First-principles data

* tetragonal TcTi2O6 (No. 113): r2SCAN+U net spin moment 0.00 μ_B/atom
* luzonite-type Ga3InP4 (No. 215): r²SCAN theoretical band gap Eg 1.60 eV
* hexagonal Nb14CrN15 (No. 189), double counting: following, bands: pbesol, kelvin: 600: PBEsol+DMFT at 600 K, paramagnetic DMFT gap in the paramagnetic phase 0.0 eV, m*/m_band (DMFT) 2.03, electronic specific heat coefficient γ per formula unit from dynamical mean-field theory 61.8 mJ/(mol K²), long-lived local magnetic moment (DMFT) 1.68 μB, equal-time local moment from DMFT 2.47 μB
* tetragonal HfLaSbO5 (No. 123): r2SCAN+rVV10 atomic volume 17.2 Å³ per atom
* triclinic MnAg4O3S (No. 2): r2SCAN+rVV10 formation energy -0.87 eV atom⁻¹
* orthorhombic Al6Fe3MoSi2 (No. 21), spin polarisation off: r²SCAN shear modulus G 108 GPa, modulus of elasticity in tension 270 GPa
* orthorhombic Li5N (No. 47): r²SCAN theoretical density 0.93 g cm⁻³, formation energy ΔEcp relative to the most competing phases 11 meV atom⁻¹, cohesive energy 2.40 eV atom⁻¹, electronic DOS g(EF) 0.14 per eV per atom
* orthorhombic Os2MgO6 (No. 34): HSE06 maximum local magnetic moment 1.29 μB, μ0M 0.00 T
* rhombohedral ReTiBiNaO6 (No. 146): HSE06 net spin moment 0.00 μ_B/atom
* trigonal Sn2GaV9 (No. 165): r²SCAN formation energy -0.18 eV atom⁻¹
* orthorhombic Cu3Ir18Ta19 (No. 25): r²SCAN theoretical band gap Eg 0.00 eV
* orthorhombic WTiInN2 (No. 63): r²SCAN atomic volume 13.6 Å³ per atom
* rhombohedral Fe3MnTi2 (No. 166), double counting: fixed, bands: pbesol, kelvin: 600: PBEsol+DMFT at 600 K with a fixed double counting relative DMFT spectral weight of the magnetic ions at the poorer gap edge (taken as 0 for no gap or a gap set by a wide band) 0.00 %
* α-MnO2: r²SCAN net spin moment 0.00 μ_B/atom
* monoclinic In4NiC2 (No. 12): r2SCAN+rVV10 formation energy -0.04 eV atom⁻¹
* cubic MnP (No. 216): r²SCAN net spin moment 2.00 μ_B/atom [expt.: MnP (Pnma): saturation moment per atom = 0.6 μB]